Relaxed structures from a DFT study of H2Se adsorbed on bare monoclinic ZrO2(-111)

They can include metastable forms and reference structures, such as a clean host or a free molecule. Learned potentials proposed many of the starting structures, and made any amorphous part.

A slab (H2O72SeZr36), relaxed in r2SCAN+rVV10 with the first 36 atoms held:
111
Lattice="11.9703 0 0 -4.9808 11.1149 0 0 0 26" pbc="T T F"
O 8.003 3.232 5
O 2.352 6.937 5
O -3.298 10.642 5
O 10.682 0.442 5.446
O 5.032 4.147 5.446
O -0.619 7.852 5.446
O 4.436 0.532 5.537
O -1.214 4.237 5.537
O 5.106 7.942 5.537
O 8.232 0.659 5.926
Zr 9.528 2.347 5.899
O 2.582 4.364 5.926
Zr 3.877 6.052 5.899
O -3.069 8.069 5.926
Zr -1.773 9.757 5.899
O 1.8 2.027 6.142
O 8.12 5.732 6.142
O 2.47 9.437 6.142
Zr 3.832 2.599 6.155
Zr -1.819 6.304 6.155
Zr 4.501 10.009 6.155
Zr 6.307 0.128 6.431
Zr 0.589 0.353 6.428
Zr 0.657 3.833 6.431
Zr 6.909 4.058 6.428
Zr 6.976 7.538 6.431
Zr 1.258 7.763 6.428
O 5.876 2.143 6.948
O 0.226 5.848 6.948
O 6.546 9.553 6.948
O -0.562 2.257 7.149
O 5.758 5.962 7.149
O 0.108 9.667 7.149
O 8.593 3.098 7.498
O 2.943 6.803 7.498
O -2.708 10.508 7.498
O 3.77 2.973 8.142
O -1.875 6.658 8.139
O 4.451 10.374 8.136
O 6.691 0.217 8.511
O 1.053 3.92 8.517
O 7.365 7.621 8.511
O 0.247 0.308 8.744
O 6.568 4.019 8.734
O 0.906 7.708 8.739
Zr 6.214 9.48 9.049
Zr 5.516 2.088 9.079
Zr -0.099 5.764 9.051
O 4.241 0.468 9.184
O -1.4 4.178 9.189
O 4.916 7.89 9.189
Zr -0.264 2.302 9.291
Zr 6.032 6.001 9.289
Zr 0.394 9.712 9.281
Zr 8.624 3.592 9.495
Zr 2.958 7.318 9.502
Zr -2.683 11.021 9.522
O 9.751 1.722 9.605
O 4.094 5.447 9.62
O -1.561 9.13 9.604
Zr 8.446 0.129 9.746
Zr -2.841 7.548 9.747
Zr 2.842 3.815 9.812
O 1.783 1.896 10.095
O 8.1 5.591 10.076
O 2.441 9.312 10.05
O 7.312 1.981 10.281
O 1.652 5.678 10.312
O -4.009 9.38 10.297
O 4.553 2.93 10.68
O -1.096 6.633 10.674
O 5.23 10.339 10.676
O -0.238 2.838 11.309
O 6.093 6.562 11.32
O 0.412 10.243 11.298
O 8.929 3.661 11.641
O 3.253 7.389 11.63
O -2.408 11.029 11.647
O 8.108 0.061 11.846
O 2.494 3.774 11.942
O -3.198 7.451 11.857
Zr 7.819 5.485 12.252
Zr 1.445 1.835 12.376
Zr 7.668 2.072 12.353
Zr 2.011 5.795 12.382
Zr 2.077 9.284 12.358
Zr -3.627 9.463 12.379
O 6.548 3.905 12.477
O 0.211 0.157 12.64
O 0.873 7.598 12.608
Zr -1.151 7.015 12.655
Zr 5.179 10.725 12.65
Zr 5.034 7.303 12.836
O 5.771 1.548 12.88
Zr 4.51 3.318 12.858
Zr -1.171 3.547 12.921
O 0.103 5.263 12.945
O 6.434 8.911 12.938
Zr -0.531 10.98 12.908
O 9.559 1.664 13.241
O 3.291 1.686 13.339
O -2.369 5.451 13.345
O 3.871 5.526 13.282
O -1.752 9.061 13.262
O 3.97 9.169 13.333
O 0.336 2.646 13.806
O 0.998 10.08 13.794
O 6.601 6.269 13.884
H 6.314 5.526 14.476
Se 5.344 3.565 15.465
H 4.286 4.487 15.887

A slab (H2O72SeZr36), relaxed in r2SCAN+rVV10 with the first 36 atoms held:
111
Lattice="11.9703 0 0 -4.9808 11.1149 0 0 0 26" pbc="T T F"
O 8.003 3.232 5
O 2.352 6.937 5
O -3.298 10.642 5
O 10.682 0.442 5.446
O 5.032 4.147 5.446
O -0.619 7.852 5.446
O 4.436 0.532 5.537
O -1.214 4.237 5.537
O 5.106 7.942 5.537
O 8.232 0.659 5.926
Zr 9.528 2.347 5.899
O 2.582 4.364 5.926
Zr 3.877 6.052 5.899
O -3.069 8.069 5.926
Zr -1.773 9.757 5.899
O 1.8 2.027 6.142
O 8.12 5.732 6.142
O 2.47 9.437 6.142
Zr 3.832 2.599 6.155
Zr -1.819 6.304 6.155
Zr 4.501 10.009 6.155
Zr 6.307 0.128 6.431
Zr 0.589 0.353 6.428
Zr 0.657 3.833 6.431
Zr 6.909 4.058 6.428
Zr 6.976 7.538 6.431
Zr 1.258 7.763 6.428
O 5.876 2.143 6.948
O 0.226 5.848 6.948
O 6.546 9.553 6.948
O -0.562 2.257 7.149
O 5.758 5.962 7.149
O 0.108 9.667 7.149
O 8.593 3.098 7.498
O 2.943 6.803 7.498
O -2.708 10.508 7.498
O 3.77 2.964 8.141
O -1.881 6.655 8.129
O 4.445 10.361 8.142
O 6.697 0.212 8.514
O 1.041 3.897 8.512
O 7.359 7.63 8.506
O 0.251 0.309 8.734
O 6.56 4.007 8.736
O 0.912 7.72 8.737
Zr 5.534 2.074 9.048
Zr -0.089 5.77 9.054
Zr 6.204 9.473 9.052
O 4.253 0.472 9.194
O -1.387 4.17 9.245
O 4.915 7.885 9.219
Zr -0.284 2.287 9.295
Zr 6.047 6.004 9.291
Zr 0.4 9.701 9.294
Zr 8.612 3.605 9.504
Zr 2.953 7.291 9.54
Zr -2.675 11.006 9.492
O 9.729 1.719 9.576
O 4.106 5.428 9.611
O -1.559 9.141 9.599
Zr -2.853 7.537 9.743
Zr 8.45 0.124 9.762
Zr 2.796 3.866 9.775
O 1.789 1.889 10.093
O 8.102 5.594 10.062
O 2.459 9.29 10.087
O 7.297 1.98 10.302
O 1.653 5.68 10.265
O -4 9.396 10.296
O -1.108 6.666 10.625
O 4.555 2.937 10.667
O 5.261 10.381 10.674
O 6.101 6.559 11.3
O 0.433 10.232 11.312
O -0.277 2.667 11.359
O 8.937 3.633 11.639
O -2.396 11.067 11.64
O 3.242 7.327 11.707
O 8.129 0.051 11.865
O 2.44 3.749 11.885
O -3.172 7.468 11.853
Zr 1.529 1.773 12.276
Zr 7.689 2.051 12.382
Zr 7.744 5.564 12.373
Zr 2.117 9.223 12.377
Zr -3.606 9.479 12.379
Zr 2.052 5.759 12.53
Zr 4.539 3.302 12.645
O 6.577 3.865 12.61
Zr -1.135 6.992 12.604
O 0.846 7.575 12.566
O 0.263 0.204 12.747
O 0.033 5.179 12.663
Zr 5.201 10.719 12.658
Zr -1.264 3.588 12.834
O 5.79 1.531 12.936
Zr 5.139 7.258 12.909
O 6.45 8.967 12.877
Zr -0.489 10.941 12.929
O 4.107 5.302 13.111
O 9.573 1.686 13.284
O -1.74 9.092 13.257
O 4.007 9.177 13.341
O 3.309 1.729 13.353
O -2.348 5.437 13.356
O 6.687 6.388 13.803
O 1.021 10.043 13.812
O 0.408 2.739 13.91
H 0.926 3.373 14.442
Se 2.085 5.651 15.222
H 0.711 6.068 15.543

A slab (H2O72SeZr36), relaxed in r2SCAN+rVV10 with the first 36 atoms held:
111
Lattice="11.9703 0 0 -4.9808 11.1149 0 0 0 26" pbc="T T F"
O 8.003 3.232 5
O 2.352 6.937 5
O -3.298 10.642 5
O 10.682 0.442 5.446
O 5.032 4.147 5.446
O -0.619 7.852 5.446
O 4.436 0.532 5.537
O -1.214 4.237 5.537
O 5.106 7.942 5.537
O 8.232 0.659 5.926
Zr 9.528 2.347 5.899
O 2.582 4.364 5.926
Zr 3.877 6.052 5.899
O -3.069 8.069 5.926
Zr -1.773 9.757 5.899
O 1.8 2.027 6.142
O 8.12 5.732 6.142
O 2.47 9.437 6.142
Zr 3.832 2.599 6.155
Zr -1.819 6.304 6.155
Zr 4.501 10.009 6.155
Zr 6.307 0.128 6.431
Zr 0.589 0.353 6.428
Zr 0.657 3.833 6.431
Zr 6.909 4.058 6.428
Zr 6.976 7.538 6.431
Zr 1.258 7.763 6.428
O 5.876 2.143 6.948
O 0.226 5.848 6.948
O 6.546 9.553 6.948
O -0.562 2.257 7.149
O 5.758 5.962 7.149
O 0.108 9.667 7.149
O 8.593 3.098 7.498
O 2.943 6.803 7.498
O -2.708 10.508 7.498
O 3.771 2.946 8.138
O -1.88 6.664 8.141
O 4.444 10.377 8.13
O 6.691 0.218 8.51
O 1.045 3.911 8.514
O 7.365 7.616 8.51
O 0.243 0.312 8.735
O 6.564 4.01 8.732
O 0.913 7.719 8.741
Zr 5.539 2.063 9.049
Zr -0.113 5.782 9.044
Zr 6.227 9.475 9.055
O 4.25 0.469 9.22
O -1.396 4.175 9.206
O 4.924 7.882 9.198
Zr -0.282 2.292 9.297
Zr 6.047 5.998 9.286
Zr 0.395 9.71 9.306
Zr 8.613 3.615 9.505
Zr 2.969 7.322 9.516
Zr -2.692 10.976 9.511
O 9.747 1.73 9.618
O 4.086 5.428 9.588
O -1.551 9.127 9.6
Zr 8.449 0.126 9.747
Zr 2.808 3.849 9.745
Zr -2.866 7.554 9.784
O 1.79 1.868 10.091
O 8.102 5.599 10.078
O 2.449 9.31 10.077
O 7.301 1.987 10.299
O 1.648 5.688 10.292
O -3.996 9.393 10.282
O 5.199 10.339 10.633
O 4.58 2.963 10.657
O -1.089 6.642 10.664
O -0.212 2.833 11.339
O 6.05 6.48 11.305
O 0.432 10.231 11.334
O 8.938 3.642 11.642
O 3.266 7.341 11.648
O -2.382 11.047 11.675
O 2.461 3.744 11.839
O 8.137 0.064 11.868
O -3.202 7.475 11.886
Zr 1.544 1.76 12.266
Zr 7.686 2.062 12.381
Zr 7.744 5.579 12.382
Zr 2.045 5.753 12.373
Zr 2.104 9.248 12.387
O 0.169 0.234 12.468
Zr -3.579 9.492 12.524
Zr 4.541 3.329 12.634
O 6.574 3.881 12.649
Zr -1.109 6.991 12.639
Zr 5.188 10.701 12.608
O 0.925 7.545 12.669
Zr -1.265 3.578 12.842
O 6.401 8.954 12.757
O 5.792 1.544 12.921
O 0.135 5.177 12.908
Zr 5.127 7.286 12.892
Zr -0.512 10.945 12.966
O -1.562 8.973 13.13
O 9.582 1.718 13.288
O 3.352 1.794 13.295
O -2.333 5.425 13.344
O 3.91 5.354 13.261
O 3.98 9.158 13.36
O 6.658 6.406 13.801
O 1.038 10.074 13.83
O 0.376 2.633 13.907
H 0.319 2.03 14.659
Se -3.468 10.616 15.015
H -2.438 9.83 15.701

A slab (H2O72SeZr36), relaxed in r2SCAN+rVV10 with the first 36 atoms held:
111
Lattice="11.9703 0 0 -4.9808 11.1149 0 0 0 26" pbc="T T F"
O 8.003 3.232 5
O 2.352 6.937 5
O -3.298 10.642 5
O 10.682 0.442 5.446
O 5.032 4.147 5.446
O -0.619 7.852 5.446
O 4.436 0.532 5.537
O -1.214 4.237 5.537
O 5.106 7.942 5.537
O 8.232 0.659 5.926
Zr 9.528 2.347 5.899
O 2.582 4.364 5.926
Zr 3.877 6.052 5.899
O -3.069 8.069 5.926
Zr -1.773 9.757 5.899
O 1.8 2.027 6.142
O 8.12 5.732 6.142
O 2.47 9.437 6.142
Zr 3.832 2.599 6.155
Zr -1.819 6.304 6.155
Zr 4.501 10.009 6.155
Zr 6.307 0.128 6.431
Zr 0.589 0.353 6.428
Zr 0.657 3.833 6.431
Zr 6.909 4.058 6.428
Zr 6.976 7.538 6.431
Zr 1.258 7.763 6.428
O 5.876 2.143 6.948
O 0.226 5.848 6.948
O 6.546 9.553 6.948
O -0.562 2.257 7.149
O 5.758 5.962 7.149
O 0.108 9.667 7.149
O 8.593 3.098 7.498
O 2.943 6.803 7.498
O -2.708 10.508 7.498
O 3.77 2.972 8.142
O -1.875 6.657 8.139
O 4.451 10.373 8.136
O 6.69 0.217 8.511
O 1.053 3.92 8.517
O 7.365 7.621 8.511
O 0.247 0.308 8.744
O 6.568 4.019 8.734
O 0.906 7.707 8.739
Zr 6.214 9.479 9.049
Zr 5.516 2.088 9.079
Zr -0.099 5.764 9.051
O 4.242 0.468 9.188
O -1.399 4.178 9.19
O 4.916 7.89 9.191
Zr -0.263 2.302 9.291
Zr 6.031 6 9.29
Zr 0.394 9.711 9.281
Zr 8.625 3.592 9.494
Zr 2.958 7.318 9.501
Zr -2.683 11.02 9.522
O 9.751 1.722 9.604
O 4.093 5.447 9.618
O -1.562 9.129 9.602
Zr 8.446 0.129 9.745
Zr -2.841 7.548 9.748
Zr 2.841 3.815 9.812
O 2.441 9.312 10.049
O 1.783 1.896 10.095
O 8.098 5.59 10.077
O 7.313 1.981 10.28
O 1.651 5.677 10.311
O -4.009 9.38 10.298
O 4.556 2.935 10.68
O -1.096 6.634 10.674
O 5.231 10.34 10.675
O -0.239 2.835 11.31
O 6.09 6.555 11.321
O 0.409 10.234 11.299
O 8.927 3.66 11.641
O 3.25 7.389 11.629
O -2.409 11.029 11.649
O 8.107 0.059 11.845
O 2.494 3.772 11.942
O -3.2 7.449 11.857
Zr 7.817 5.484 12.255
Zr 1.444 1.834 12.377
Zr 7.668 2.07 12.353
Zr 2.01 5.795 12.382
Zr 2.076 9.282 12.359
Zr -3.628 9.462 12.38
O 6.551 3.901 12.495
O 0.211 0.156 12.642
O 0.873 7.597 12.613
Zr -1.152 7.013 12.656
Zr 5.179 10.723 12.65
Zr 5.032 7.301 12.838
O 5.767 1.542 12.863
Zr 4.509 3.313 12.857
Zr -1.172 3.546 12.921
O 0.101 5.261 12.943
O 6.433 8.91 12.934
Zr -0.531 10.978 12.909
O 9.559 1.662 13.241
O 3.29 1.686 13.345
O -2.37 5.45 13.347
O 3.867 5.528 13.283
O -1.754 9.059 13.264
O 3.969 9.167 13.333
O 0.335 2.645 13.807
O 0.998 10.08 13.795
O 6.602 6.272 13.885
H 6.31 5.534 14.481
Se 5.357 3.58 15.461
H 4.217 4.375 15.924

A slab (H2O72SeZr36), relaxed in r2SCAN+rVV10 with the first 36 atoms held:
111
Lattice="11.9703 0 0 -4.9808 11.1149 0 0 0 26" pbc="T T F"
O 8.003 3.232 5
O 2.352 6.937 5
O -3.298 10.642 5
O 10.682 0.442 5.446
O 5.032 4.147 5.446
O -0.619 7.852 5.446
O 4.436 0.532 5.537
O -1.214 4.237 5.537
O 5.106 7.942 5.537
O 8.232 0.659 5.926
Zr 9.528 2.347 5.899
O 2.582 4.364 5.926
Zr 3.877 6.052 5.899
O -3.069 8.069 5.926
Zr -1.773 9.757 5.899
O 1.8 2.027 6.142
O 8.12 5.732 6.142
O 2.47 9.437 6.142
Zr 3.832 2.599 6.155
Zr -1.819 6.304 6.155
Zr 4.501 10.009 6.155
Zr 6.307 0.128 6.431
Zr 0.589 0.353 6.428
Zr 0.657 3.833 6.431
Zr 6.909 4.058 6.428
Zr 6.976 7.538 6.431
Zr 1.258 7.763 6.428
O 5.876 2.143 6.948
O 0.226 5.848 6.948
O 6.546 9.553 6.948
O -0.562 2.257 7.149
O 5.758 5.962 7.149
O 0.108 9.667 7.149
O 8.593 3.098 7.498
O 2.943 6.803 7.498
O -2.708 10.508 7.498
O 3.779 2.964 8.137
O -1.875 6.673 8.141
O 4.45 10.38 8.129
O 6.69 0.219 8.507
O 1.046 3.923 8.509
O 7.37 7.625 8.512
O 0.241 0.303 8.741
O 6.565 4.015 8.737
O 0.909 7.714 8.737
Zr 5.54 2.07 9.048
Zr -0.112 5.777 9.048
Zr 6.22 9.475 9.051
O 4.245 0.475 9.199
O -1.405 4.179 9.173
O 4.92 7.879 9.172
Zr -0.278 2.295 9.288
Zr 6.045 6.002 9.289
Zr 0.391 9.704 9.287
Zr 8.621 3.618 9.518
Zr 2.971 7.32 9.515
Zr -2.689 11.007 9.522
O 9.753 1.722 9.635
O 4.096 5.43 9.615
O -1.555 9.135 9.615
Zr 8.446 0.127 9.741
Zr 2.802 3.842 9.75
Zr -2.856 7.547 9.773
O 1.786 1.891 10.065
O 8.102 5.603 10.083
O 2.446 9.306 10.06
O 7.301 1.99 10.29
O 1.649 5.688 10.295
O -4 9.39 10.306
O 5.183 10.296 10.642
O 4.567 2.941 10.666
O -1.092 6.636 10.675
O -0.208 2.904 11.29
O 6.083 6.557 11.305
O 0.44 10.249 11.3
O 3.269 7.355 11.648
O 8.93 3.649 11.658
O -2.377 11.063 11.681
O 8.116 0.067 11.847
O 2.477 3.765 11.852
O -3.189 7.49 11.88
Zr 1.463 1.842 12.319
O 0.162 0.218 12.377
Zr 7.698 2.079 12.367
Zr 7.768 5.569 12.38
Zr 2.048 5.777 12.373
Zr 2.117 9.257 12.367
Zr -3.6 9.505 12.437
Zr 4.525 3.318 12.645
O 6.555 3.894 12.632
O 0.907 7.582 12.627
Zr 5.173 10.734 12.605
Zr -1.123 7.017 12.654
O 5.782 1.558 12.906
Zr -1.165 3.562 12.898
Zr 5.145 7.285 12.906
O 6.443 9.002 12.944
Zr -0.492 10.973 12.902
O 0.145 5.241 12.953
O -1.657 9.043 13.226
O 9.569 1.668 13.263
O 3.92 5.383 13.266
O 3.983 9.167 13.345
O 3.326 1.775 13.353
O -2.326 5.459 13.356
O 0.337 2.58 13.804
O 6.666 6.39 13.805
O 1.028 10.079 13.803
H 0.821 0.958 14.944
Se -3.759 10.685 15.325
H 2.552 0.013 15.752

A slab (H2O72SeZr36), relaxed in r2SCAN+rVV10 with the first 36 atoms held:
111
Lattice="11.9703 0 0 -4.9808 11.1149 0 0 0 26" pbc="T T F"
O 8.003 3.232 5
O 2.352 6.937 5
O -3.298 10.642 5
O 10.682 0.442 5.446
O 5.032 4.147 5.446
O -0.619 7.852 5.446
O 4.436 0.532 5.537
O -1.214 4.237 5.537
O 5.106 7.942 5.537
O 8.232 0.659 5.926
Zr 9.528 2.347 5.899
O 2.582 4.364 5.926
Zr 3.877 6.052 5.899
O -3.069 8.069 5.926
Zr -1.773 9.757 5.899
O 1.8 2.027 6.142
O 8.12 5.732 6.142
O 2.47 9.437 6.142
Zr 3.832 2.599 6.155
Zr -1.819 6.304 6.155
Zr 4.501 10.009 6.155
Zr 6.307 0.128 6.431
Zr 0.589 0.353 6.428
Zr 0.657 3.833 6.431
Zr 6.909 4.058 6.428
Zr 6.976 7.538 6.431
Zr 1.258 7.763 6.428
O 5.876 2.143 6.948
O 0.226 5.848 6.948
O 6.546 9.553 6.948
O -0.562 2.257 7.149
O 5.758 5.962 7.149
O 0.108 9.667 7.149
O 8.593 3.098 7.498
O 2.943 6.803 7.498
O -2.708 10.508 7.498
O 3.775 2.951 8.142
O -1.88 6.669 8.141
O 4.439 10.36 8.129
O 6.689 0.22 8.506
O 1.047 3.917 8.514
O 7.361 7.602 8.512
O 0.242 0.31 8.737
O 6.571 4.014 8.734
O 0.91 7.713 8.735
Zr -0.116 5.779 9.048
Zr 5.534 2.063 9.052
Zr 6.231 9.475 9.054
O 4.246 0.475 9.218
O -1.398 4.177 9.194
O 4.933 7.875 9.245
Zr -0.269 2.291 9.294
Zr 6.036 5.992 9.295
Zr 0.397 9.709 9.291
Zr 8.626 3.597 9.492
Zr 2.962 7.31 9.504
Zr -2.698 10.996 9.54
O 9.741 1.732 9.599
O 4.079 5.425 9.576
O -1.545 9.133 9.61
Zr 8.448 0.128 9.743
Zr 2.8 3.829 9.762
Zr -2.855 7.571 9.775
O 1.789 1.88 10.087
O 8.11 5.594 10.093
O 2.452 9.299 10.062
O 7.301 1.986 10.296
O 1.647 5.686 10.302
O -3.997 9.385 10.265
O 5.212 10.372 10.625
O 4.591 2.971 10.675
O -1.095 6.642 10.667
O -0.237 2.822 11.312
O 0.451 10.264 11.299
O 6.044 6.372 11.358
O 8.905 3.658 11.64
O 3.287 7.338 11.639
O -2.408 11.032 11.707
O 8.129 0.059 11.853
O 2.478 3.756 11.864
O -3.21 7.454 11.885
Zr 7.848 5.478 12.276
Zr 1.447 1.814 12.377
Zr 7.695 2.069 12.379
Zr 2.039 5.756 12.382
Zr 2.095 9.27 12.373
Zr -3.598 9.464 12.53
O 0.177 0.165 12.568
Zr -1.112 7.007 12.645
O 0.927 7.57 12.609
Zr 5.185 10.697 12.604
Zr 4.532 3.31 12.658
O 6.583 3.91 12.746
O 6.353 8.884 12.661
Zr 5.056 7.294 12.834
O 5.781 1.558 12.878
Zr -1.159 3.531 12.929
O 0.14 5.237 12.936
Zr -0.511 10.964 12.908
O -1.544 9.009 13.113
O 9.561 1.682 13.257
O 3.338 1.767 13.341
O 3.923 5.391 13.284
O -2.342 5.434 13.353
O 3.972 9.142 13.356
O 0.351 2.634 13.811
O 1.037 10.094 13.802
O 6.727 6.444 13.91
H 7.246 7.079 14.441
Se -3.572 9.338 15.222
H 7.017 9.736 15.539

A slab (H2O72SeZr36), relaxed in r2SCAN+rVV10 with the first 36 atoms held:
111
Lattice="11.9703 0 0 -4.9808 11.1149 0 0 0 26" pbc="T T F"
O 8.003 3.232 5
O 2.352 6.937 5
O -3.298 10.642 5
O 10.682 0.442 5.446
O 5.032 4.147 5.446
O -0.619 7.852 5.446
O 4.436 0.532 5.537
O -1.214 4.237 5.537
O 5.106 7.942 5.537
O 8.232 0.659 5.926
Zr 9.528 2.347 5.899
O 2.582 4.364 5.926
Zr 3.877 6.052 5.899
O -3.069 8.069 5.926
Zr -1.773 9.757 5.899
O 1.8 2.027 6.142
O 8.12 5.732 6.142
O 2.47 9.437 6.142
Zr 3.832 2.599 6.155
Zr -1.819 6.304 6.155
Zr 4.501 10.009 6.155
Zr 6.307 0.128 6.431
Zr 0.589 0.353 6.428
Zr 0.657 3.833 6.431
Zr 6.909 4.058 6.428
Zr 6.976 7.538 6.431
Zr 1.258 7.763 6.428
O 5.876 2.143 6.948
O 0.226 5.848 6.948
O 6.546 9.553 6.948
O -0.562 2.257 7.149
O 5.758 5.962 7.149
O 0.108 9.667 7.149
O 8.593 3.098 7.498
O 2.943 6.803 7.498
O -2.708 10.508 7.498
O 3.769 2.95 8.129
O -1.875 6.656 8.142
O 4.439 10.374 8.141
O 6.691 0.193 8.512
O 1.039 3.925 8.506
O 7.366 7.622 8.514
O 0.24 0.302 8.736
O 6.562 4.015 8.737
O 0.921 7.719 8.734
Zr 6.204 9.484 9.048
Zr 5.561 2.065 9.054
Zr -0.116 5.768 9.052
O 4.264 0.465 9.245
O -1.404 4.18 9.219
O 4.922 7.882 9.194
Zr -0.273 2.299 9.291
Zr 6.051 5.996 9.294
Zr 0.385 9.697 9.295
Zr 8.603 3.586 9.54
Zr 2.975 7.301 9.492
Zr -2.689 11.015 9.504
O 9.756 1.723 9.61
O 4.091 5.437 9.599
O -1.572 9.129 9.576
Zr 2.798 3.833 9.743
Zr 8.446 0.161 9.775
Zr -2.851 7.534 9.762
O 1.782 1.889 10.062
O 8.109 5.585 10.087
O 2.459 9.299 10.093
O 7.304 1.975 10.265
O 1.65 5.691 10.296
O -4.003 9.39 10.302
O 4.543 2.963 10.625
O -1.059 6.676 10.675
O 5.225 10.347 10.667
O -0.219 2.853 11.299
O 6.083 6.526 11.312
O 0.393 10.075 11.359
O 3.254 7.362 11.64
O -2.364 11.042 11.639
O 8.892 3.622 11.707
O 8.091 0.043 11.884
O 2.479 3.763 11.853
O -3.172 7.46 11.865
Zr 2.198 9.182 12.276
Zr 1.425 1.859 12.373
Zr 7.767 5.518 12.377
Zr 2.044 5.774 12.379
Zr -3.612 9.461 12.382
Zr 7.702 2.054 12.53
O 0.257 0.16 12.61
Zr 4.515 3.287 12.604
O 6.497 3.869 12.569
Zr 5.208 10.712 12.645
O 5.683 1.473 12.66
Zr -1.119 7.014 12.658
O 0.932 7.614 12.747
Zr -0.594 10.998 12.834
Zr -1.181 3.553 12.909
O 0.13 5.262 12.878
Zr 5.161 7.236 12.929
O 6.459 8.941 12.936
O 9.757 1.598 13.113
O 3.91 5.387 13.257
O -2.313 5.472 13.341
O -1.728 9.095 13.284
O 3.302 1.732 13.356
O 3.978 9.139 13.353
O 0.367 2.683 13.802
O 6.671 6.339 13.812
O 1.077 10.149 13.91
H 1.596 10.782 14.442
Se 7.728 1.929 15.222
H 6.346 2.326 15.539

A slab (H2O72SeZr36), relaxed in r2SCAN+rVV10 with the first 36 atoms held:
111
Lattice="11.9703 0 0 -4.9808 11.1149 0 0 0 26" pbc="T T F"
O 8.003 3.232 5
O 2.352 6.937 5
O -3.298 10.642 5
O 10.682 0.442 5.446
O 5.032 4.147 5.446
O -0.619 7.852 5.446
O 4.436 0.532 5.537
O -1.214 4.237 5.537
O 5.106 7.942 5.537
O 8.232 0.659 5.926
Zr 9.528 2.347 5.899
O 2.582 4.364 5.926
Zr 3.877 6.052 5.899
O -3.069 8.069 5.926
Zr -1.773 9.757 5.899
O 1.8 2.027 6.142
O 8.12 5.732 6.142
O 2.47 9.437 6.142
Zr 3.832 2.599 6.155
Zr -1.819 6.304 6.155
Zr 4.501 10.009 6.155
Zr 6.307 0.128 6.431
Zr 0.589 0.353 6.428
Zr 0.657 3.833 6.431
Zr 6.909 4.058 6.428
Zr 6.976 7.538 6.431
Zr 1.258 7.763 6.428
O 5.876 2.143 6.948
O 0.226 5.848 6.948
O 6.546 9.553 6.948
O -0.562 2.257 7.149
O 5.758 5.962 7.149
O 0.108 9.667 7.149
O 8.593 3.098 7.498
O 2.943 6.803 7.498
O -2.708 10.508 7.498
O 3.77 2.966 8.141
O -1.88 6.657 8.13
O 4.445 10.363 8.142
O 6.697 0.212 8.514
O 1.042 3.899 8.512
O 7.359 7.63 8.506
O 0.251 0.31 8.735
O 6.56 4.008 8.735
O 0.912 7.719 8.738
Zr 5.533 2.075 9.049
Zr -0.089 5.771 9.056
Zr 6.204 9.473 9.051
O 4.252 0.473 9.191
O -1.388 4.17 9.24
O 4.914 7.885 9.216
Zr -0.284 2.288 9.294
Zr 6.048 6.003 9.287
Zr 0.4 9.701 9.293
Zr 8.613 3.606 9.504
Zr 2.952 7.29 9.542
Zr -2.676 11.008 9.493
O 9.73 1.719 9.579
O 4.106 5.428 9.612
O -1.559 9.142 9.601
Zr -2.851 7.537 9.744
Zr 8.45 0.124 9.761
Zr 2.796 3.866 9.774
O 1.789 1.891 10.093
O 8.104 5.594 10.06
O 2.458 9.291 10.085
O 7.296 1.98 10.301
O 1.653 5.678 10.272
O -4 9.396 10.295
O -1.107 6.664 10.629
O 4.555 2.938 10.669
O 5.257 10.377 10.675
O 6.109 6.566 11.291
O 0.433 10.238 11.309
O -0.274 2.68 11.354
O 8.935 3.632 11.639
O -2.395 11.07 11.64
O 3.245 7.328 11.707
O 8.127 0.052 11.863
O 2.445 3.752 11.887
O -3.17 7.471 11.854
Zr 1.525 1.776 12.278
Zr 7.686 2.053 12.38
Zr 7.749 5.565 12.371
Zr 2.115 9.226 12.372
Zr -3.605 9.481 12.377
Zr 2.06 5.753 12.537
Zr 4.536 3.309 12.647
O 6.574 3.869 12.606
Zr -1.132 6.995 12.61
O 0.851 7.576 12.561
O 0.259 0.204 12.731
O 0.034 5.183 12.678
Zr 5.199 10.721 12.658
Zr -1.265 3.587 12.836
O 5.787 1.539 12.94
Zr 5.146 7.265 12.894
O 6.452 8.971 12.882
Zr -0.49 10.944 12.928
O 4.101 5.32 13.127
O 9.569 1.685 13.281
O -1.738 9.096 13.255
O 4.005 9.175 13.342
O 3.307 1.733 13.352
O -2.35 5.437 13.352
O 6.686 6.389 13.797
O 1.022 10.048 13.807
O 0.391 2.716 13.902
H 0.896 3.355 14.452
Se 1.685 5.523 15.217
H 3.067 5.39 15.685
